Crystal & Symmetry & Theory & Result \\
\hline
HgF (mercurous fluoride) & I4/mmm & r2SCAN+rVV10 & hole effective mass in the ab plane 2.0 m_e; m_h* along c 45 m_e \\
CaYAg₆ & Pm3̄ & r²SCAN & partial DOS of Ca 3d states at E_F per eV and Ca atom 0.98; partial DOS of Y 4d states at E_F per eV and Y atom 1.28; partial DOS of Ag 4d states at E_F per eV and Ag atom 0.037 \\
Mn₂HfAl & Fm3̄m & r²SCAN & spontaneous magnetization 1.01 T; degree of spin polarisation at the Fermi energy -39 % \\
K₂ZnCl₄ (potassium tetrachlorozincate) & Pna2₁ & r2SCAN+rVV10 & ρ_calc 2.47 g cm⁻³ \\